DFT results

CdZrCu4 (F-43m) was studied in r²SCAN, where its heat of formation equals -0.2 eV/atom. BiSbO₄ (bismuth antimonate) (#141) was studied in GGA-PBEsol, where its heat of formation equals -1.3 eV/atom. Y8AsP3Sb4 (I4/mmm) was studied in r²SCAN, where its heat of formation equals -1.5 eV/atom. Al₄Ga₂N₃As₃ (#8) was studied in HSE, where its computed VBM–CBM gap equals 0.0 eV. Within GGA-PBEsol, InSc4N5 (I4/m) (+0.75% biaxial strain in the (001) plane) is found to have a directional harmonic mean hole mass ⟨1/m_h*⟩⁻¹ of 0.432 m_0, a total energy per atom referenced to zero strain of 1.496 meV atom⁻¹ and a mean in-plane normal stress in the tension-positive convention of 2.965 GPa. Within GGA-PBEsol, ordered SrTa₀.₅Nb₀.₅NO₂ (#100) is found to have a volume per atom of 13 Å3/atom. Rb₂SeCl₆ (#225) was studied in vdW-DF-C09, where its K_0 equals 21 GPa. Within HSE, ordered Ba₀.₂₅Ca₀.₇₅MgBiH (#107) is found to have a computed VBM–CBM gap of 0.6 eV.